lithium monophosphide (LiP) (P3$_{2}$21) / r2SCAN+D4 / crystal density 1.97 g/cm3 / decomposition energy ΔE$_{d}$ (compound minus competing phases) 142 meV atom⁻¹; vs measured: LiP (LiAs type, P21/c): density = 2.022 g/cm³ (single crystal, X-ray density, X-ray diffraction)
Li2PdSe2 (Cmc21) / r2SCAN+rVV10 / crystal density 5.06 g/cm3 / cohesive energy 3.54 eV per atom
dihydrogen monoxide (H$_{2}$O) (Cmcm) / r2SCAN+rVV10 / crystal density 1.45 g/cm3 / cohesive energy 3.51 eV per atom; vs measured: H2O (ice, P63/mmc): cohesive energy = 977.22 kJ/mol (270 K, enthalpy of atomisation from thermochemical data); H2O (ice, hexagonal, P63/mmc): density = 0.9175 g/cm³ (273 K, X-ray density)
defect chalcopyrite CdAl$_{2}$Te$_{4}$ / r2SCAN+rVV10 / crystal density 4.97 g/cm3 / decomposition energy ΔE$_{d}$ (compound minus competing phases) -25 meV atom⁻¹ / cohesive energy 3.24 eV per atom; vs measured: density = 5.1 g/cm³ (defect chalcopyrite, structure uncertain)
CaI$_{3}$(SCN) (P2$_{1}$/m) / r2SCAN+rVV10 / crystal density 3.49 g/cm3 / decomposition energy ΔE$_{d}$ (compound minus competing phases) 204 meV atom⁻¹ / cohesive energy 3.76 eV per atom
AlRhO$_{3}$ (C2/m) / r²SCAN / crystal density 5.60 g/cm3 / decomposition energy ΔE$_{d}$ (compound minus competing phases) 91 meV atom⁻¹ / cohesive energy 5.54 eV per atom
HfGe (Cmcm) / GGA-PBEsol / crystal density 11.74 g/cm3 / D(E$_{F}$) 0.28 per eV per atom
Sn4TeSe3 (Pm) / vdW-DF3-opt2 / crystal density 6.13 g/cm3 / decomposition energy ΔE$_{d}$ (compound minus competing phases) 20 meV atom⁻¹
PbIn$_{2}$Zr$_{2}$S$_{4}$ (P$\bar{3}$m1) / GGA-PBEsol / crystal density 5.78 g/cm3 / D(E$_{F}$) 0.46 per eV per atom
tin(II) tungstate (SnWO$_{4}$) (Pnma) / r2SCAN+rVV10 / crystal density 5.85 g/cm3 / cohesive energy 5.84 eV per atom
CaAu2 (P6/mmm) / r²SCAN / crystal density 10.64 g/cm3 / decomposition energy ΔE$_{d}$ (compound minus competing phases) 17 meV atom⁻¹ / cohesive energy 3.72 eV per atom / D(E$_{F}$) 0.31 per eV per atom
MgSn$_{2}$F$_{6}$ (Fm$\bar{3}$m) / r2SCAN+rVV10 / crystal density 5.44 g/cm3 / decomposition energy ΔE$_{d}$ (compound minus competing phases) 249 meV atom⁻¹ / cohesive energy 4.23 eV per atom
LiDyPb$_{2}$ (P4/mmm) / GGA-PBEsol / crystal density 9.90 g/cm3 / D(E$_{F}$) 0.43 per eV per atom
β-Mg3As2 (P-3m1) / r²SCAN / crystal density 3.49 g/cm3 / decomposition energy ΔE$_{d}$ (compound minus competing phases) 31 meV atom⁻¹ / cohesive energy 2.94 eV per atom; vs measured: Mg3As2 (phase not stated): density = 3.148 g/cm³ (298 K)
SnTa2MoS6 (P-6m2) / LDA / crystal density 6.93 g/cm3 / D(E$_{F}$) 0.34 per eV per atom
Ti6Cu8Be15 (Fm-3m) / r²SCAN / crystal density 5.05 g/cm3 / decomposition energy ΔE$_{d}$ (compound minus competing phases) -59 meV atom⁻¹ / cohesive energy 4.26 eV per atom / D(E$_{F}$) 0.41 per eV per atom
GdGeSbO$_{6}$ (P312) / r²SCAN / crystal density 6.64 g/cm3 / decomposition energy ΔE$_{d}$ (compound minus competing phases) -14 meV atom⁻¹ / cohesive energy 5.39 eV per atom
YHCl (R$\bar{3}$m) / r2SCAN+rVV10 / crystal density 3.76 g/cm3 / decomposition energy ΔE$_{d}$ (compound minus competing phases) -58 meV atom⁻¹ / cohesive energy 4.36 eV per atom / D(E$_{F}$) 0.15 per eV per atom
FeNiSb$_{2}$ (P$\bar{3}$m1) / r²SCAN / crystal density 8.20 g/cm3 / decomposition energy ΔE$_{d}$ (compound minus competing phases) 99 meV atom⁻¹ / cohesive energy 3.65 eV per atom / D(E$_{F}$) 0.63 per eV per atom
NaBaCo$_{2}$O$_{4}$ (I$\bar{4}$) / r2SCAN+U / crystal density 4.98 g/cm3 / decomposition energy ΔE$_{d}$ (compound minus competing phases) 67 meV atom⁻¹
caesium aluminium hydride (CsAlH$_{4}$) (I4$_{1}$/amd) / r2SCAN+rVV10 / crystal density 2.48 g/cm3 / decomposition energy ΔE$_{d}$ (compound minus competing phases) -10 meV atom⁻¹ / cohesive energy 2.62 eV per atom
Sn4As3 (R-3m) / r²SCAN / crystal density 6.54 g/cm3 / decomposition energy ΔE$_{d}$ (compound minus competing phases) 11 meV atom⁻¹ / cohesive energy 3.12 eV per atom / D(E$_{F}$) 0.33 per eV per atom
BaBi$_{7}$Te$_{2}$ (R$\bar{3}$m) / r2SCAN+rVV10 / crystal density 8.65 g/cm3 / decomposition energy ΔE$_{d}$ (compound minus competing phases) 139 meV atom⁻¹ / cohesive energy 2.84 eV per atom / D(E$_{F}$) 0.54 per eV per atom
Sn$_{2}$I$_{3}$Br (P2$_{1}$/m) / r2SCAN+rVV10 / crystal density 5.12 g/cm3 / decomposition energy ΔE$_{d}$ (compound minus competing phases) 23 meV atom⁻¹ / cohesive energy 2.71 eV per atom